DFT results

rhombohedral CaVO₂ (R3̄m, #166) by r²SCAN+DMFT on the frontier bands at 600 K → single-axis instantaneous local moment (frontier-band DMFT) 2.97 μB